compound	space group	functional	DOS at the Fermi level [per eV per atom]
TiCuSn2	P4/nmm, No. 129	DFT-r2SCAN	0.66
Cs2LiPuAt6	Fm-3m, No. 225	r2SCAN+rVV10	1.02
Ta6V7	R-3m, No. 166	DFT-r2SCAN	1.06
Zr3Pd4Ga4	Immm	DFT-r2SCAN	0.53
Zr2GaSi	Amm2, No. 38	DFT-r2SCAN	0.41
Mg4Pt3Au	R-3m	DFT-r2SCAN	0.32
Sc4PdC2	Cmcm, No. 63	DFT-r2SCAN	0.64
Ti2AlC	R3m	DFT-r2SCAN	0.32